DFT results

DFT-r2SCAN predicts that cubic BaV₂H₆ (Fd3̄m) has a volumetric mass density of 4.22 g/cm³ and an atomization energy per atom of 3.26 eV/atom.

a study of an altermagnet's splitting in HSE06 (with r²SCAN+U's k-mesh correction) gives V3O4 (I41/amd) a HSE06-calculated average altermagnetic (AM) splitting of opposite-spin bands of 0.083 eV.

DFT-r2SCAN predicts that monoclinic RhOF (P2₁/c) has an enthalpy of formation of -1.28 eV/atom.

DFT-PBE gives LuZrCl7 (P21/m) a volume per atom of 36.9 Å³ per atom.

r²SCAN+U predicts that tetragonal Ni₈O₉ (I4/mmm) has a volume per atom of 9.4 Å³ per atom.

r²SCAN+U predicts that monoclinic CoGeF₈ (P2₁/c) has a volume per atom of 12.3 Å³ per atom.

r²SCAN+rVV10 gives rhombohedral Ni₂FeTaO₆ (R3) a calculated band gap E_g of 1.62 eV.

r²SCAN+U gives K2Sr2Co2O7 (P-31m) a volumetric mass density of 3.81 g/cm³.